Compound  Symmetry  System  Method  log₁₀ Dtr of I (or upper bound) at 600 K for a vacancy fraction of 2% on its sublattice (classical MD, DFT-corrected potential) [cm²/s]  log₁₀ of the MD-simulated 600 K I ionic conductivity σ (I vacancy fraction 2%, DFT-corrected machine-learning potential, may be an upper limit) [S/cm]  Arrhenius barrier E_act for I diffusion at a vacancy fraction of 2% on I sites, by MD with a DFT-corrected force field [eV]
SrInI3  Cmcm  element: I, temperature: 600, vacancies: 2  PET-MAD corrected by r²SCAN+rVV10, by classical dynamics  -7.42  -2.74  0.03